Computed values

* gas-phase reaction Hf(CH3O)(MeCp)2(CH3) + Si(OH)(NH2)3 → Hf(OSi(NH2)3)(CH3O)(MeCp)(CH3) + MeCpH, second reactant: a molecular model of a silanol on nitride; surface modeled: silicon nitride; MeCpH: 1-methylcyclopentadiene: transition-state theory with Eckart tunneling on r2SCAN-D4//ωB97X-D3(BJ) (remark: not checked against measurements) common logarithm of the high-pressure limiting rate coefficient in cm³ molecule⁻¹ s⁻¹ at 100 °C -20.5, common logarithm of the high-pressure limiting rate coefficient in cm³ molecule⁻¹ s⁻¹ at 200 °C -19.8, common logarithm of the high-pressure limiting rate coefficient in cm³ molecule⁻¹ s⁻¹ at 300 °C -19.3, common logarithm of the high-pressure limiting rate coefficient in cm³ molecule⁻¹ s⁻¹ at 400 °C -18.9
* W(CO)5 + SiH2Cl2 → WH(SiHCl2)(CO)5 (gas phase, oxidative addition): transition-state theory with Eckart tunneling on PBE0-D3(BJ)//ωB97X-D3(BJ) (remark: the same calculation in ωB97M-V missed its lab check on rates; overstated, as the saddle lies below the reactants; may be far slower at low pressure) common logarithm of the high-pressure limiting rate coefficient in cm³ molecule⁻¹ s⁻¹ at 100 °C -11.4, common logarithm of the high-pressure limiting rate coefficient in cm³ molecule⁻¹ s⁻¹ at 200 °C -12.2, common logarithm of the high-pressure limiting rate coefficient in cm³ molecule⁻¹ s⁻¹ at 300 °C -12.6, common logarithm of the high-pressure limiting rate coefficient in cm³ molecule⁻¹ s⁻¹ at 400 °C -13.0
* metathesis reaction TiF4(g) + SiH3N(CH3)2(g) → Ti(N(CH3)2)F3(g) + SiH3F(g): transition-state theory with Eckart tunneling on CCSD(T)//ωB97X-D3(BJ) (remark: not checked against measurements; overstated, as the saddle lies below the reactants; its basis overbinds saddles with such heavy atoms, so the barrier is probably too low) common logarithm of the high-pressure limiting rate coefficient in cm³ molecule⁻¹ s⁻¹ at 100 °C -14.3, common logarithm of the high-pressure limiting rate coefficient in cm³ molecule⁻¹ s⁻¹ at 200 °C -14.5, common logarithm of the high-pressure limiting rate coefficient in cm³ molecule⁻¹ s⁻¹ at 300 °C -14.6, common logarithm of the high-pressure limiting rate coefficient in cm³ molecule⁻¹ s⁻¹ at 400 °C -14.6
* gas-phase oxygen transfer Ir(acac)(CO)2 + N2O → IrO(acac)(CO)2 + N2, acac: acetylacetonate: transition-state theory with Eckart tunneling on PBE0-D3(BJ)//ωB97X-D3(BJ) (remark: the same calculation in ωB97M-V missed its lab check on rates) common logarithm of the high-pressure limiting rate coefficient in cm³ molecule⁻¹ s⁻¹ at 100 °C -39.3, common logarithm of the high-pressure limiting rate coefficient in cm³ molecule⁻¹ s⁻¹ at 200 °C -33.7, common logarithm of the high-pressure limiting rate coefficient in cm³ molecule⁻¹ s⁻¹ at 300 °C -30.0, common logarithm of the high-pressure limiting rate coefficient in cm³ molecule⁻¹ s⁻¹ at 400 °C -27.4
* vapor-phase conversion of MoOCl3 and SiH2I2 into MoOCl2I and SiH2ClI by exchange of ligands: transition-state theory with Eckart tunneling on PW6B95-D3(BJ)//ωB97X-D3(BJ) (remark: not checked against measurements) common logarithm of the high-pressure limiting rate coefficient in cm³ molecule⁻¹ s⁻¹ at 100 °C -18.9, common logarithm of the high-pressure limiting rate coefficient in cm³ molecule⁻¹ s⁻¹ at 200 °C -18.3, common logarithm of the high-pressure limiting rate coefficient in cm³ molecule⁻¹ s⁻¹ at 300 °C -17.9, common logarithm of the high-pressure limiting rate coefficient in cm³ molecule⁻¹ s⁻¹ at 400 °C -17.6
* vapor-phase conversion of Ni(CH2CHCH2)2 and SiH2Cl2 into Ni(CH2CHCH2)Cl and SiH2ClCH2CHCH2 by exchange of ligands: transition-state theory with Eckart tunneling on ωB97M-V//ωB97X-D3(BJ) (remark: not checked against measurements) common logarithm of the high-pressure limiting rate coefficient in cm³ molecule⁻¹ s⁻¹ at 100 °C -26.0, common logarithm of the high-pressure limiting rate coefficient in cm³ molecule⁻¹ s⁻¹ at 200 °C -23.7, common logarithm of the high-pressure limiting rate coefficient in cm³ molecule⁻¹ s⁻¹ at 300 °C -22.2, common logarithm of the high-pressure limiting rate coefficient in cm³ molecule⁻¹ s⁻¹ at 400 °C -21.1
* Ru(CO)3 + H2O → RuH(OH)(CO)3 (gas phase, oxidative addition): transition-state theory with Eckart tunneling on PW6B95-D3(BJ)//ωB97X-D3(BJ) (remark: the same calculation in ωB97M-V missed its lab check on rates; overstated, as the saddle lies below the reactants; may be far slower at low pressure) common logarithm of the high-pressure limiting rate coefficient in cm³ molecule⁻¹ s⁻¹ at 100 °C -13.9, common logarithm of the high-pressure limiting rate coefficient in cm³ molecule⁻¹ s⁻¹ at 200 °C -13.8, common logarithm of the high-pressure limiting rate coefficient in cm³ molecule⁻¹ s⁻¹ at 300 °C -13.7, common logarithm of the high-pressure limiting rate coefficient in cm³ molecule⁻¹ s⁻¹ at 400 °C -13.6
* the gas-phase silylation CoCl2 + SiH4 → Co(SiH3)Cl + HCl: transition-state theory with Eckart tunneling on PBE0-D3(BJ)//ωB97X-D3(BJ) (remark: not checked against measurements) common logarithm of the high-pressure limiting rate coefficient in cm³ molecule⁻¹ s⁻¹ at 100 °C -27.0, common logarithm of the high-pressure limiting rate coefficient in cm³ molecule⁻¹ s⁻¹ at 200 °C -23.5, common logarithm of the high-pressure limiting rate coefficient in cm³ molecule⁻¹ s⁻¹ at 300 °C -21.3, common logarithm of the high-pressure limiting rate coefficient in cm³ molecule⁻¹ s⁻¹ at 400 °C -19.7
* gas-phase reaction Mo(cyclo[CH2CHCHCHCHCHCH])(CO)2 + cyclo[NHSiH2NHSiH2] → MoH(cyclo[CH2CHCHCHCHCHCH])(cyclo[NSiH2NHSiH2])(CO)2, second reactant: a molecular model of a silazane ring of two Si; surface modeled: silicon nitride: transition-state theory with Eckart tunneling on PW6B95-D3(BJ)//ωB97X-D3(BJ) (remark: not checked against measurements; a structure keeps a stray imaginary mode) common logarithm of the high-pressure limiting rate coefficient in cm³ molecule⁻¹ s⁻¹ at 100 °C -16.5, common logarithm of the high-pressure limiting rate coefficient in cm³ molecule⁻¹ s⁻¹ at 200 °C -16.3, common logarithm of the high-pressure limiting rate coefficient in cm³ molecule⁻¹ s⁻¹ at 300 °C -16.1, common logarithm of the high-pressure limiting rate coefficient in cm³ molecule⁻¹ s⁻¹ at 400 °C -15.9
* gas-phase reaction HfI4 + SiH3NHSiH3 → Hf(N(SiH3)2)I3 + HI, second reactant: a molecular model of an imide bridge; surface modeled: silicon nitride: transition-state theory with Eckart tunneling on r2SCAN-D4//ωB97X-D3(BJ) (remark: not checked against measurements; another of the model's groups binds in the highest saddle, which may lie too low) common logarithm of the high-pressure limiting rate coefficient in cm³ molecule⁻¹ s⁻¹ at 100 °C -24.5, common logarithm of the high-pressure limiting rate coefficient in cm³ molecule⁻¹ s⁻¹ at 200 °C -22.5, common logarithm of the high-pressure limiting rate coefficient in cm³ molecule⁻¹ s⁻¹ at 300 °C -21.2, common logarithm of the high-pressure limiting rate coefficient in cm³ molecule⁻¹ s⁻¹ at 400 °C -20.2
* gas-phase oxidative addition Rh(C2H4)2(acac) + H2 → RhH2(C2H4)2(acac), acac: acetylacetonate: transition-state theory with Eckart tunneling on ωB97M-V//ωB97X-D3(BJ) (remark: this method missed its lab check on rates; may be far slower at low pressure) common logarithm of the high-pressure limiting rate coefficient in cm³ molecule⁻¹ s⁻¹ at 100 °C -21.8, common logarithm of the high-pressure limiting rate coefficient in cm³ molecule⁻¹ s⁻¹ at 200 °C -19.6, common logarithm of the high-pressure limiting rate coefficient in cm³ molecule⁻¹ s⁻¹ at 300 °C -18.2, common logarithm of the high-pressure limiting rate coefficient in cm³ molecule⁻¹ s⁻¹ at 400 °C -17.1
* gas-phase oxidative addition Ir(hfac)(CO) + NH3 → IrH(hfac)(NH2)(CO), hfac: hexafluoroacetylacetonate: transition-state theory with Eckart tunneling on r2SCAN-D4//ωB97X-D3(BJ) (remark: the same calculation in ωB97M-V missed its lab check on rates; in ωB97M-V at 300 °C it's limited by collisions, so only an upper bound; overstated, as the saddle lies below the reactants; may be far slower at low pressure; the pair may be trapped as a complex) common logarithm of the high-pressure limiting rate coefficient in cm³ molecule⁻¹ s⁻¹ at 100 °C -9.3, common logarithm of the high-pressure limiting rate coefficient in cm³ molecule⁻¹ s⁻¹ at 200 °C -9.2, common logarithm of the high-pressure limiting rate coefficient in cm³ molecule⁻¹ s⁻¹ at 300 °C -9.2, common logarithm of the high-pressure limiting rate coefficient in cm³ molecule⁻¹ s⁻¹ at 400 °C -9.1
* WBr5 + SiH4 → W(SiH3)Br4 + HBr (silylation, gas phase): transition-state theory with Eckart tunneling on r2SCAN-D4//ωB97X-D3(BJ) (remark: not checked against measurements; a structure keeps a stray imaginary mode; strong spin-orbit coupling is left out) common logarithm of the high-pressure limiting rate coefficient in cm³ molecule⁻¹ s⁻¹ at 100 °C -26.7, common logarithm of the high-pressure limiting rate coefficient in cm³ molecule⁻¹ s⁻¹ at 200 °C -23.8, common logarithm of the high-pressure limiting rate coefficient in cm³ molecule⁻¹ s⁻¹ at 300 °C -21.9, common logarithm of the high-pressure limiting rate coefficient in cm³ molecule⁻¹ s⁻¹ at 400 °C -20.5
* the gas-phase reaction C6H5NH2 + SiH(NH2)3 → H2 + Si(NH2)3(NHC6H5), second reactant: a molecular model of a hydride on nitride; surface modeled: silicon nitride: transition-state theory with Eckart tunneling on PW6B95-D3(BJ)//ωB97X-D3(BJ) (remark: not checked against measurements) common logarithm of the high-pressure limiting rate coefficient in cm³ molecule⁻¹ s⁻¹ at 100 °C -35.2, common logarithm of the high-pressure limiting rate coefficient in cm³ molecule⁻¹ s⁻¹ at 200 °C -31.3, common logarithm of the high-pressure limiting rate coefficient in cm³ molecule⁻¹ s⁻¹ at 300 °C -28.7, common logarithm of the high-pressure limiting rate coefficient in cm³ molecule⁻¹ s⁻¹ at 400 °C -26.8
* vapor-phase conversion of WF6 and SiH(CH3)3 into WHF5 and SiF(CH3)3 by exchange of ligands: transition-state theory with Eckart tunneling on PW6B95-D3(BJ)//ωB97X-D3(BJ) (remark: not checked against measurements; part of the path wasn't followed, so the barrier may be higher) common logarithm of the high-pressure limiting rate coefficient in cm³ molecule⁻¹ s⁻¹ at 100 °C -24.8, common logarithm of the high-pressure limiting rate coefficient in cm³ molecule⁻¹ s⁻¹ at 200 °C -22.6, common logarithm of the high-pressure limiting rate coefficient in cm³ molecule⁻¹ s⁻¹ at 300 °C -21.1, common logarithm of the high-pressure limiting rate coefficient in cm³ molecule⁻¹ s⁻¹ at 400 °C -20.0
* gas-phase ligand exchange Ir(Me-amd)(CO)2 + BH3 → IrH(CO)2 + BH2N(C(CH3)(NCH3))(CH3), Me-amd: N,N'-dimethylacetamidinate: transition-state theory with Eckart tunneling on PBE0-D3(BJ)//ωB97X-D3(BJ) (remark: not checked against measurements; in ωB97M-V at 300 °C it's limited by the products' separation, so only an upper bound; overstated, as the saddle lies below the reactants; the pair may be trapped as a complex) common logarithm of the high-pressure limiting rate coefficient in cm³ molecule⁻¹ s⁻¹ at 100 °C -10.3, common logarithm of the high-pressure limiting rate coefficient in cm³ molecule⁻¹ s⁻¹ at 200 °C -9.7, common logarithm of the high-pressure limiting rate coefficient in cm³ molecule⁻¹ s⁻¹ at 300 °C -9.4, common logarithm of the high-pressure limiting rate coefficient in cm³ molecule⁻¹ s⁻¹ at 400 °C -9.2
* the gas-phase addition MoOF4 + HCl → Mo(OH)ClF4: transition-state theory with Eckart tunneling on CCSD(T)//ωB97X-D3(BJ) (remark: not checked against measurements; may be far slower at low pressure; its basis overbinds saddles with such heavy atoms, so the barrier is probably too low) common logarithm of the high-pressure limiting rate coefficient in cm³ molecule⁻¹ s⁻¹ at 100 °C -30.1, common logarithm of the high-pressure limiting rate coefficient in cm³ molecule⁻¹ s⁻¹ at 200 °C -26.6, common logarithm of the high-pressure limiting rate coefficient in cm³ molecule⁻¹ s⁻¹ at 300 °C -24.2, common logarithm of the high-pressure limiting rate coefficient in cm³ molecule⁻¹ s⁻¹ at 400 °C -22.5
* vapor-phase conversion of SiH(CH3)3 and SiH2Cl2 into SiCl(CH3)3 and SiH3Cl by exchange of ligands: transition-state theory with Eckart tunneling on ωB97M-V//ωB97X-D3(BJ) (remark: not checked against measurements) common logarithm of the high-pressure limiting rate coefficient in cm³ molecule⁻¹ s⁻¹ at 100 °C -34.8, common logarithm of the high-pressure limiting rate coefficient in cm³ molecule⁻¹ s⁻¹ at 200 °C -30.4, common logarithm of the high-pressure limiting rate coefficient in cm³ molecule⁻¹ s⁻¹ at 300 °C -27.6, common logarithm of the high-pressure limiting rate coefficient in cm³ molecule⁻¹ s⁻¹ at 400 °C -25.5
* gas-phase reaction Zn(CH3)2 + HI → Zn(CH3)I + CH4: transition-state theory with Eckart tunneling on CCSD(T)//ωB97X-D3(BJ) (remark: the same calculation in ωB97M-V missed its lab check on rates; its basis overbinds saddles with such heavy atoms, so the barrier is probably too low) common logarithm of the high-pressure limiting rate coefficient in cm³ molecule⁻¹ s⁻¹ at 100 °C -16.8, common logarithm of the high-pressure limiting rate coefficient in cm³ molecule⁻¹ s⁻¹ at 200 °C -15.9, common logarithm of the high-pressure limiting rate coefficient in cm³ molecule⁻¹ s⁻¹ at 300 °C -15.3, common logarithm of the high-pressure limiting rate coefficient in cm³ molecule⁻¹ s⁻¹ at 400 °C -14.8
* the gas-phase protolysis IrF6 + HCl → IrClF5 + HF: transition-state theory with Eckart tunneling on CCSD(T)//ωB97X-D3(BJ) (remark: the same calculation in ωB97M-V missed its lab check on rates; one step's saddle wasn't found in DFT; strong spin-orbit coupling is left out; its basis overbinds saddles with such heavy atoms, so the barrier is probably too low) common logarithm of the high-pressure limiting rate coefficient in cm³ molecule⁻¹ s⁻¹ at 100 °C -27.4, common logarithm of the high-pressure limiting rate coefficient in cm³ molecule⁻¹ s⁻¹ at 200 °C -23.9, common logarithm of the high-pressure limiting rate coefficient in cm³ molecule⁻¹ s⁻¹ at 300 °C -21.7, common logarithm of the high-pressure limiting rate coefficient in cm³ molecule⁻¹ s⁻¹ at 400 °C -20.0
* gas-phase reaction SiF4 + N2H4 → SiF3NHNH2 + HF: transition-state theory with Eckart tunneling on r2SCAN-D4//ωB97X-D3(BJ) (remark: the same calculation in ωB97M-V missed its lab check on rates) common logarithm of the high-pressure limiting rate coefficient in cm³ molecule⁻¹ s⁻¹ at 100 °C -26.4, common logarithm of the high-pressure limiting rate coefficient in cm³ molecule⁻¹ s⁻¹ at 200 °C -23.7, common logarithm of the high-pressure limiting rate coefficient in cm³ molecule⁻¹ s⁻¹ at 300 °C -21.9, common logarithm of the high-pressure limiting rate coefficient in cm³ molecule⁻¹ s⁻¹ at 400 °C -20.5
* IrCl3 + Si2H6 → Ir(SiH3)Cl2 + SiH3Cl (silylation, gas phase): transition-state theory with Eckart tunneling on PBE0-D3(BJ)//ωB97X-D3(BJ) (remark: not checked against measurements; overstated, as the saddle lies below the reactants; strong spin-orbit coupling is left out) common logarithm of the high-pressure limiting rate coefficient in cm³ molecule⁻¹ s⁻¹ at 100 °C -9.5, common logarithm of the high-pressure limiting rate coefficient in cm³ molecule⁻¹ s⁻¹ at 200 °C -9.5, common logarithm of the high-pressure limiting rate coefficient in cm³ molecule⁻¹ s⁻¹ at 300 °C -9.8, common logarithm of the high-pressure limiting rate coefficient in cm³ molecule⁻¹ s⁻¹ at 400 °C -10.4
* SiH3N(CH3)2 + Si2H6 → CH3N(CH3)SiH2SiH3 + SiH4 (silylation, gas phase): transition-state theory with Eckart tunneling on PW6B95-D3(BJ)//ωB97X-D3(BJ) (remark: not checked against measurements) common logarithm of the high-pressure limiting rate coefficient in cm³ molecule⁻¹ s⁻¹ at 100 °C -44.3, common logarithm of the high-pressure limiting rate coefficient in cm³ molecule⁻¹ s⁻¹ at 200 °C -38.2, common logarithm of the high-pressure limiting rate coefficient in cm³ molecule⁻¹ s⁻¹ at 300 °C -34.2, common logarithm of the high-pressure limiting rate coefficient in cm³ molecule⁻¹ s⁻¹ at 400 °C -31.3
* gas-phase reaction GeH4 + HI → GeH3I + H2: transition-state theory with Eckart tunneling on r2SCAN-D4//ωB97X-D3(BJ) (remark: the same calculation in ωB97M-V missed its lab check on rates) common logarithm of the high-pressure limiting rate coefficient in cm³ molecule⁻¹ s⁻¹ at 100 °C -32.7, common logarithm of the high-pressure limiting rate coefficient in cm³ molecule⁻¹ s⁻¹ at 200 °C -28.2, common logarithm of the high-pressure limiting rate coefficient in cm³ molecule⁻¹ s⁻¹ at 300 °C -25.3, common logarithm of the high-pressure limiting rate coefficient in cm³ molecule⁻¹ s⁻¹ at 400 °C -23.1